Calculated properties

- C20H28CoNa2O26 (P-1): r2SCAN+U+rVV10 shifted to the HSE06 gap n(589 nm) at 23° from the a axis 1.48, RI at 589 nm (vibration direction 35° from b) 1.83, refractive index along c* at a wavelength of 589 nm 1.84
- EuCrGeO5 (Pbam): r2SCAN+U shifted to the HSE06 gap real part of the refractive index for E ∥ a at 589 nm 2.30, n (E ∥ b, λ = 589 nm) 0.76, refractive index along the c axis at 589 nm 2.69
- TbBi2O4I (P4/mmm): r2SCAN shifted to the HSE06 gap n_o(589 nm) 2.60, refractive index along the c axis at 589 nm 2.48
- RbKAgP (P21/m): r2SCAN+rVV10 shifted to the HSE06 gap n(589 nm) at 37° from the a axis 2.51, refractive index n for 589 nm light polarised at 51° to the c axis 3.05, n (E ∥ b, λ = 589 nm) 3.51